{"compound": "fifth transition state in the aqueous cleavage of the B-N bond of B(NH2)2-NHB(NH2)2 (a cluster model of boron nitride) by HF with H3O⁺", "system": "3 further explicit waters, etchant at 1 mol/L, its parts already together, associative path; at this point: B-N breaks", "method": "B3LYP-D4/C-PCM", "interatomic distance r(B-N) for the bond to the departing group [angstrom]": 2.459, "absolute value of the imaginary frequency [cm^-1]": 102}
{"compound": "bare InAs(110)", "system": "surface In atom (bonded to 3 As, and to C of the adsorbate; 0.1 Å below the adsorbate-free surface's top heavy atom) beside the adsorbed product of the step ZnEt2 → ZnEt* + Et*, coverage 0.64 per nm²", "method": "r2SCAN on r2SCAN+rVV10 geometries", "remark": "the product may have lower forms", "net Bader charge of the indium atom in the ground state [e]": 0.92, "Bader charge on In in the core-hole state, including the charge of the hole [e]": 1.05}
{"compound": "Pd", "space_group": "Fm-3m", "system": "Ge on Pd's site at the 1/2⟨110⟩ edge dislocation, Burgers vector 1/2⟨110⟩, line along ⟨112⟩, glide plane (111), one defect per 9.5 Å of line", "method": "PBEsol", "bulk value of the shortest Ge bond length [angstrom]": 2.71, "Löwdin partial charge of Ge in bulk material [e]": -0.33}
{"compound": "GaAs", "system": "Zr_Ga, charge 0, spin 1/2, about D2 symmetry, nucleus: As with 3 Ga at 2.44 to 2.45 Å and 1 Zr at 2.61 Å, 2.61 Å from the atom with the most spin, mean of 4 alike", "method": "PBEsol on HSE06 geometries", "remark": "the isotropic part lacks core polarization; in a test radical the isotropic part was over 25% off the all-electron value", "isotropic hyperfine coupling to arsenic-75 [MHz]": -33.8, "axial hyperfine interaction parameter b for ⁷⁵As (where A∥ = a + 2b) [MHz]": -2.15}